Simulation summary

With optB88-vdW//rev-vdW-DF2, we obtain for the balanced reaction Ru(CO)$_{5}$(g) + 5 O$_{3}$(g) ⟶ Ru(s) + 5 O$_{2}$(g) + 5 CO$_{2}$(g) (remark: this method missed its lab check, putting depositions too far uphill) an electronic contribution to the reaction energy of -19.22 eV, a reaction free energy at 200 °C with each gas at 1 bar of -21.33 eV, a reaction free energy at 300 °C with each gas at 1 bar of -21.80 eV and a reaction free energy at 400 °C with each gas at 1 bar of -22.25 eV.
With RPBE//rev-vdW-DF2, we obtain for the reaction Mo((CH3)3CN)2Cl2(g) + 3/4 (CH3)2NNH2(g) → Mo(s) + 5/2 CH3C(CH3)NH(g) + 3/4 CH3NCH2(g) + 1/4 CH3CN(g) + 2 HCl(g) (remark: this method missed its lab check, putting depositions too far uphill) an electronic contribution to the reaction energy of 2.29 eV, a reaction free energy at 200 °C with each gas at 1 bar of -0.99 eV, a reaction free energy at 300 °C with each gas at 1 bar of -1.59 eV and a reaction free energy at 400 °C with each gas at 1 bar of -2.19 eV.
With rev-vdW-DF2, we obtain for the reaction Rh(acac)3(g) + 7/2 CH3CH(CH3)OH(g) → Rh(s) + Hacac(g) + 7/2 CH3C(CH3)O(g) + 4 CH3CHO(g) + C2H4(g) (Hacac: acetylacetone (enol), acac: acetylacetonate) (remark: this method missed its lab check, putting depositions too far uphill) an electronic contribution to the reaction energy of 3.70 eV, a reaction free energy at 200 °C with each gas at 1 bar of -1.49 eV, a reaction free energy at 300 °C with each gas at 1 bar of -2.43 eV and a reaction free energy at 400 °C with each gas at 1 bar of -3.37 eV.